Calculated properties

Crystal & Symmetry & System & Method & Remark & Result \\
\hline
TiRh$_{2}$Al$_{5}$ & Cm & at the lattice parameters of TiNi$_{2}$Al$_{5}$ & DFT (r2SCAN) & - & average nearest-neighbor distance ⟨d$_{NN}$⟩ 2.518 Å; mean Rh-site bond distance (CN = 11) 2.644 Å \\
CsRbO$_{2}$ & C2/c & at the lattice parameters of CsKO$_{2}$ & DFT (r2SCAN) & - & average nearest-neighbor distance ⟨d$_{NN}$⟩ 2.129 Å; mean Rb-site bond distance (CN = 4) 2.726 Å \\
AgCuF$_{6}$ & P312 & under +1.2% shear between [1$\bar{1}$00] and [0001] & DFT (r2SCAN) & - & average nearest-neighbor distance ⟨d$_{NN}$⟩ 1.902 Å; d$_{min}$(Cu–first shell) 1.880 Å; longest Cu bond length in the first coordination shell 1.885 Å \\
In2Ti2O7 & C2/m & +2% biaxial strain in the (001) plane, other dimensions held & hybrid DFT (HSE06) & - & average nearest-neighbor distance ⟨d$_{NN}$⟩ 1.895 Å; d$_{min}$(Ti–first shell) 1.807 Å; longest Ti bond length in the first coordination shell 1.891 Å \\
Pd$_{2}$Si & P$\bar{6}$2m & biaxially strained by +2% in the (10$\bar{1}$0) plane, cell otherwise fixed & DFT (r2SCAN) & - & average nearest-neighbor distance ⟨d$_{NN}$⟩ 2.479 Å; d$_{min}$(Si–first shell) 2.427 Å; longest Si bond length in the first coordination shell 2.752 Å \\
LaAu$_{6}$Si$_{2}$ & P4/mmm & biaxially strained by +1.6% in the (001) plane, cell otherwise fixed & DFT (r2SCAN) & - & average nearest-neighbor distance ⟨d$_{NN}$⟩ 2.691 Å; d$_{min}$(La–first shell) 3.279 Å; longest La bond length in the first coordination shell 3.420 Å \\
AuLi$_{2}$ & Pnma & - & DFT (r2SCAN) & doubtful & average nearest-neighbor distance ⟨d$_{NN}$⟩ 2.662 Å; cell parameter a 5.406 Å; c-axis length 7.989 Å; minimum distance from Au to any other atom 2.653 Å \\
Tl$_{2}$VI$_{5}$Br & I4mm & at the lattice parameters of Cs$_{2}$VI$_{5}$Br & DFT (r2SCAN) & - & average nearest-neighbor distance ⟨d$_{NN}$⟩ 2.848 Å; mean Tl-site bond distance (CN = 12) 4.118 Å \\
Mg$_{6}$Ni$_{2}$Ag & P$\bar{3}$m1 & at the lattice parameters of Mg$_{6}$Ir$_{2}$Ag & DFT (r2SCAN) & - & average nearest-neighbor distance ⟨d$_{NN}$⟩ 2.679 Å; mean Ni-site bond distance (CN = 14) 2.982 Å \\
Pb$_{3}$In$_{4}$O$_{9}$ & R32 & at the lattice parameters of Ba$_{3}$In$_{4}$O$_{9}$ & DFT (r2SCAN) & - & average nearest-neighbor distance ⟨d$_{NN}$⟩ 2.255 Å; first-shell ⟨d⟩ at the Pb site 2.617 Å \\
W3Co2Cu3 & P-62m & on the lattice of Ti3Co2Cu3 & DFT (r2SCAN) & - & average nearest-neighbor distance ⟨d$_{NN}$⟩ 2.494 Å; mean W-site bond distance (CN = 12) 2.658 Å \\
PtCuF$_{4}$ & C2/m & at the lattice parameters of PtAgF$_{4}$ & DFT (PBEsol) & - & average nearest-neighbor distance ⟨d$_{NN}$⟩ 1.965 Å; mean Cu-site bond distance (CN = 6) 2.220 Å \\
Pb$_{2}$Ta$_{2}$O$_{7}$ & Fd$\bar{3}$m & at the lattice parameters of Ca$_{2}$Ta$_{2}$O$_{7}$ & DFT (r2SCAN) & - & average nearest-neighbor distance ⟨d$_{NN}$⟩ 2.047 Å; mean Pb-site bond distance (CN = 2) 2.263 Å \\
Mo2Ti3Hf2N7 & R3m & on the lattice of Cr2Ti3Hf2N7 & DFT (r2SCAN) & - & average nearest-neighbor distance ⟨d$_{NN}$⟩ 2.135 Å; mean Mo-site bond distance (CN = 6) 2.173 Å \\
Hf2VS2Se4 & P3m1 & on the lattice of Hf2TaS2Se4 & rev-vdW-DF2 & - & average nearest-neighbor distance ⟨d$_{NN}$⟩ 2.564 Å; mean V-site bond distance (CN = 6) 2.496 Å \\
Ta$_{3}$Nb$_{4}$ & R3m & at the lattice parameters of Ta$_{3}$Mo$_{4}$ & DFT (r2SCAN) & - & average nearest-neighbor distance ⟨d$_{NN}$⟩ 2.769 Å; first-shell ⟨d⟩ at the Nb site 2.848 Å \\